Simulation summary

The reaction La(hfac)2* + F* + Hhfac(g) → La(hfac)3* + HF(g) at a top La atom (originally bonded to 9 F) on LaF3(0001) (1.33 nm² cell) was studied in rev-vdW-DF2//r2SCAN+rVV10 (remark: not checked against measurements; a state may be metastable; crowded by its periodic images), where its ligand uptake energy (negative = exothermic) equals 0.69 eV.

Within ωB97M-V//r2SCAN+rVV10, the reaction Al* + CH3CN(g) → Al(CH3CN)* at a top Al atom (originally bonded to 5 F) on surface site with coordination number 5 on α-AlF3(01-12) (periodic surface cell, 1.92 nm² in area) (remark: not checked against measurements) is found to have a ligand uptake energy (negative = exothermic) of -1.92 eV.

The reaction Ga* + F* + Hacac(g) → Ga(acac)* + HF(g) at a top Ga atom (originally bonded to 5 F) on amorphous GaF3 (periodic surface cell, 1.39 nm² in area) was studied in HSE06-D3(BJ)//r2SCAN+rVV10 (remark: not checked against measurements; one site of one small amorphous model), where its ligand uptake energy (negative = exothermic) equals -0.95 eV.

Within rev-vdW-DF2//r2SCAN+rVV10, the reaction ScBr* + F* + HBr(g) → ScBr2* + HF(g) at a top Sc atom (originally bonded to 5 F) on fivefold site of ScF3(100) (periodic surface cell, 1.62 nm² in area) (remark: not checked against measurements; a state may be metastable) is found to have a ligand uptake energy (negative = exothermic) of 0.22 eV.

The reaction Ga* + F* + Hhfac(g) → Ga(hfac)* + HF(g) at a top Ga atom (originally bonded to 3 F and 2 O) on surface-fluorinated β-Ga2O3(010), 11.6 F nm⁻² (periodic surface cell, 1.37 nm² in area) was studied in ωB97M-V//r2SCAN+rVV10 (remark: not checked against measurements; a state may be metastable; the surface is metastable, as it has a lower form), where its ligand uptake energy (negative = exothermic) equals -0.74 eV.

The reaction Y(hfac)2* + Hhfac(g) → Y(hfac)3* + H* (on O) at a top Y atom (originally bonded to 5 O) on Y2O3 (bixbyite), (111) surface, no adsorbates (periodic surface cell, 1.94 nm² in area) was studied in ωB97M-V//r2SCAN+rVV10 (remark: not checked against measurements; a state may be metastable), where its ligand uptake energy (negative = exothermic) equals -2.74 eV.

Within rev-vdW-DF2//r2SCAN+rVV10, the reaction InCl3* + PEt3(g) → InCl3(PEt3)* at a top In atom (originally bonded to 5 O) on In2O3 (bixbyite), (111) surface, no adsorbates (periodic surface cell, 1.78 nm² in area) (remark: not checked against measurements; a state may be metastable; the last uptake includes an O atom's return to its site) is found to have a ligand uptake energy (negative = exothermic) of -1.43 eV.

The reaction Ti(Me2amd)2* + H(Me2amd)(g) → Ti(Me2amd)3* + H* (on O) (Me2amd = N,N'-dimethylacetamidinate) at a top Ti atom (originally bonded to 5 O) on bare anatase TiO2(101) surface (periodic surface cell, 1.55 nm² in area) was studied in r2SCAN+rVV10 (remark: not checked against measurements; a state may be metastable), where its ligand uptake energy (negative = exothermic) equals -0.19 eV.